{"compound": "LiCa3OsO6", "space_group": "R-3c, No. 167", "system": "189Os Mössbauer spectroscopy", "method": "DFT-r2SCAN", "osmium nuclear quadrupole coupling e²Qq [mm/s]": -0.84, "electric field gradient (EFG) V_zz at osmium nuclei [×10²¹ V/m²]": -1.18, "η_Q(Os)": 0.00}